Formula, Symmetry, Theory, Remark, Result
Cmcm Ta₃N₅ (001) with a F4̄3m AlSb (110) overlayer, -, r2SCAN+rVV10 with HSE06 band edges, -, VBO (film − the substrate) 1.56 eV; CBO (film − the substrate) 0.879 eV
Ia3̄ Gd₂O₃ (110)/I4̄2d CuAlS₂ (110), -, r2SCAN+rVV10, -, work of separation W_sep 1.83 J/m²; d_min (film–substrate) 1.76 Å; interfacial dipole shift -3.41 eV
CuZn₂GaO₄, Pmn2₁, GGA-PBEsol, -, ρ_calc 5.80 g/cm3; energy above the convex hull of competing phases 104 meV per atom
F4̄3m GaP (110)/F4̄3m SiC (110), -, r2SCAN+rVV10, -, work of separation W_sep 2.42 J/m²; d_min (film–substrate) 1.89 Å; interfacial dipole shift -0.255 eV
Pnma PbBi₂S₄ (001) with a Pm3̄m KMgF₃ (100) overlayer, -, r2SCAN+rVV10 with HSE06 band edges, -, VBO (film − the substrate) -3.55 eV; CBO (film − the substrate) 4.96 eV
C2/m Ni₃Sn₄ (001)/Fm3̄m MgO (100), -, r2SCAN+rVV10, this method failed a lab check: work of separation, work of separation W_sep 0.869 J/m²
In₃ClF₂, P2₁/m, r2SCAN+rVV10, -, ρ_calc 5.26 g/cm3; energy above the convex hull of competing phases 33 meV per atom; cohesive energy 3.40 eV/atom
Fm-3m NaBr(110) on Pnma GeS(001), -, r2SCAN+rVV10, -, work of separation W_sep 0.216 J/m²; d_min (film–substrate) 2.91 Å; interfacial dipole shift -0.451 eV